Mo3CoNi2Si3 (space group P3m1), on the lattice of Nb3CoNi2Si3 | r2SCAN | mean nearest-neighbor separation: 2.395 Å | average first-shell bond length around the Mo site: 2.653 Å
La4NiPt3Sn2 intermetallic (space group Cm, No. 8), (010) biaxial strain, ε_∥ = +2%, ε_⊥ = 0 | r2SCAN | mean nearest-neighbor separation: 2.865 Å | min. Sn–1NN distance: 2.734 Å | longest Sn–neighbour distance in the first coordination sphere: 3.022 Å
MgFeSn (space group P4/nmm), spins up-up-down-down | PBEsol | mean nearest-neighbor separation: 2.724 Å
cesium copper carbide CsCuC2 (space group P4/mmm, No. 123), in the unit cell of RbCuC2 | HSE06 | mean nearest-neighbor separation: 1.908 Å | mean Cs-site bond distance (CN = 8): 3.292 Å
Tl2GaAl2N5 (space group I-4m2), on the lattice of In2GaAl2N5 | r2SCAN | mean nearest-neighbor separation: 1.979 Å | mean Tl-site bond distance (CN = 4): 2.186 Å
iron bismuth telluride FeBiTe (space group P21/c, No. 14), in the unit cell of FeSbTe | HSE06 | mean nearest-neighbor separation: 2.493 Å | mean Bi-site bond distance (CN = 4): 2.701 Å
ZnMg5Se3Te3 (space group P3m1, No. 156), (11-20) biaxial strain, ε_∥ = +1.5%, ε_⊥ = 0 | HSE06 | mean nearest-neighbor separation: 2.628 Å | min. Zn–1NN distance: 2.497 Å | longest Zn–neighbour distance in the first coordination sphere: 2.701 Å
Cr3Pd intermetallic (space group Pm-3n, No. 223), in the unit cell of V3Pd | r2SCAN | mean nearest-neighbor separation: 2.464 Å | mean Cr-site bond distance (CN = 14): 2.781 Å
mercuric chloride (HgCl2) (space group Pnma, No. 62), (100) biaxial strain, ε_∥ = +4.5%, ε_⊥ = 0 | HSE06+D3 | mean nearest-neighbor separation: 2.287 Å | min. Hg–1NN distance: 2.285 Å | longest Hg–neighbour distance in the first coordination sphere: 2.290 Å
Ga3Al2N3As2 (space group C2, No. 5), (001) biaxial strain, ε_∥ = +3%, ε_⊥ = 0 | HSE06 | mean nearest-neighbor separation: 2.085 Å | min. Ga–1NN distance: 2.036 Å | longest Ga–neighbour distance in the first coordination sphere: 2.050 Å
AuNaCaGeS4 (space group C2, No. 5), in the unit cell of CaAgAuGeS4 | PBEsol | mean nearest-neighbor separation: 2.363 Å | mean Na-site bond distance (CN = 2): 2.629 Å
strontium lanthanum tantalum oxide Sr2LaTaO6 (space group R-3, No. 148), in the unit cell of Ba2LaTaO6 | HSE06 | mean nearest-neighbor separation: 2.170 Å | mean Sr-site bond distance (CN = 3): 2.564 Å
samarium iron carbide SmFe2C2 (space group I4/mmm, No. 139), (100) biaxial strain, ε_∥ = +3%, ε_⊥ = 0 | PBEsol | mean nearest-neighbor separation: 2.117 Å | min. Fe–1NN distance: 1.894 Å | longest Fe–neighbour distance in the first coordination sphere: 1.929 Å
strontium vanadium molybdenum oxide SrV2MoO8 (space group C2/m, No. 12), (010) biaxial strain, ε_∥ = -2.25%, ε_⊥ = 0 | r2SCAN | mean nearest-neighbor separation: 1.795 Å | min. Mo–1NN distance: 1.949 Å | longest Mo–neighbour distance in the first coordination sphere: 1.961 Å
Nb3Ta7 (space group C2/m), on the lattice of Nb3Mo7 | r2SCAN | mean nearest-neighbor separation: 2.751 Å | mean Ta-site bond distance (CN = 8): 2.767 Å
alpha-N (space group Pa-3) | HSE06+D3 | mean nearest-neighbor separation: 1.102 Å | min. N–1NN distance: 1.102 Å | longest N–neighbour distance in the first coordination sphere: 1.102 Å
Y2ScGaN4 (space group C2/m), on the lattice of Y2ScInN4 | PBEsol | mean nearest-neighbor separation: 2.317 Å | mean Ga-site bond distance (CN = 6): 2.315 Å
Al3TeSe2 (space group C2/m), on the lattice of Ga3TeSe2 | HSE06+D3 | mean nearest-neighbor separation: 2.490 Å | mean Al-site bond distance (CN = 4): 2.528 Å
barium lead manganese oxide Ba2PbMnO6 (space group P-3m1, No. 164), 120-degree spiral spin configuration | PBEsol | mean nearest-neighbor separation: 2.100 Å
sodium hexafluorohafnate (Na2HfF6) (space group P-31m, No. 162) | PBEsol (remark: doubtful) | mean nearest-neighbor separation: 2.065 Å | mean Hf-site bond distance (CN = 6): 1.998 Å
Ta3VC4 (space group Pm-3m), +1.6% uniaxial strain along [001], other dimensions held | r2SCAN | mean nearest-neighbor separation: 2.205 Å | min. V–1NN distance: 2.205 Å | longest V–neighbour distance in the first coordination sphere: 2.240 Å
NbTi3C2N2 (space group R3m, No. 160), ε = -4.5% along [11-20], all other strain components zero | r2SCAN | mean nearest-neighbor separation: 2.095 Å | min. Nb–1NN distance: 2.152 Å | longest Nb–neighbour distance in the first coordination sphere: 2.227 Å
AlC4O2F2 (space group P-1), on the lattice of TlC4O2F2 | PBEsol | mean nearest-neighbor separation: 1.387 Å | mean Al-site bond distance (CN = 10): 2.982 Å
fluorite-type purple plague, (111) biaxial strain, ε_∥ = +2%, ε_⊥ = 0 | r2SCAN | mean nearest-neighbor separation: 2.623 Å | min. Au–1NN distance: 2.623 Å | longest Au–neighbour distance in the first coordination sphere: 2.639 Å